First-principles data

transition-state theory on rev-vdW-DF2//r2SCAN+rVV10 predicts that the etch step (*Ge)(*Si)(*SiF)SiF + HF(g) → (*Ge)(*SiF)SiF2 + *SiH (HF breaking the Si-Si back bond; Ge in place of one of the site's Si neighbours) on F-terminated Si(100)-(2×1) (one F per dimer atom) (in-plane cell area of 1.18 nm²) (remark: r2SCAN+rVV10 missed its lab check on barriers) has a log10(r/s⁻¹) for barrier crossing per vacant site from the gas at 1 Torr and 25 °C of -15.1, a log10(r/s⁻¹) for barrier crossing per vacant site from the gas at 1 Torr and 250 °C of -7.3, a log10(r/s⁻¹) for barrier crossing per vacant site from the gas at 1 Torr and 600 °C of -3.1, a log10 of the rate constant in s⁻¹ for passage from the adsorbed state through the TS at 25 °C of -11.3, a log10 of the rate constant in s⁻¹ for passage from the adsorbed state through the TS at 250 °C of -1.2 and a log10 of the rate constant in s⁻¹ for passage from the adsorbed state through the TS at 600 °C of 4.1.
transition-state theory on RPBE//r2SCAN+rVV10 gives the reaction O-Hf(C5H5)(NMe2)2* + H2O → O-Hf(NMe2)2(OH)* + CpH (co-reactant's ligand exchange; following O-H* + HfCp(NMe2)3 → O-Hf(C5H5)(NMe2)2* + HNMe2; the grafted Hf is bonded to one O of the surface) on hydroxylated α-cristobalite SiO2(101) with 4.9 single silanols per nm² (surface supercell of 1.63 nm²) (remark: r2SCAN+rVV10 missed its lab check on barriers; a higher saddle may lie on the way) a log10(rate/s⁻¹) per free site from the gas at 1 Torr, 100 °C of -6.5, a log10(rate/s⁻¹) per free site from the gas at 1 Torr, 200 °C of -4.6, a log10(rate/s⁻¹) per free site from the gas at 1 Torr, 300 °C of -3.4, a log10(rate/s⁻¹) per free site from the gas at 1 Torr, 400 °C of -2.5, a common logarithm of the rate constant in s⁻¹ for the adsorbed reactant to cross the barrier at 100 °C of 0.7 and a common logarithm of the rate constant in s⁻¹ for the adsorbed reactant to cross the barrier at 200 °C of 3.4.
transition-state theory on ωB97M-V//r2SCAN+rVV10 gives the reaction Ge2H6(g) + Cl* → GeH3* + GeH3Cl(g) (exchange with a surface group; the two bonds swap partners) at a surface Ge atom next to Ge on Si(001)-2x1:Cl (surface supercell of 2.36 nm²) (remark: not checked against measurements) a log10(rate/s⁻¹) per free site from the gas at 1 Torr, 400 °C of -13.2, a log10(rate/s⁻¹) per free site from the gas at 1 Torr, 600 °C of -9.8, a log10(rate/s⁻¹) per free site from the gas at 1 Torr, 800 °C of -7.6, a log10(rate/s⁻¹) per free site from the gas at 1 Torr, 1000 °C of -6.1, a common logarithm of the rate constant in s⁻¹ for the adsorbed reactant to cross the barrier at 400 °C of -4.6 and a common logarithm of the rate constant in s⁻¹ for the adsorbed reactant to cross the barrier at 600 °C of -1.0.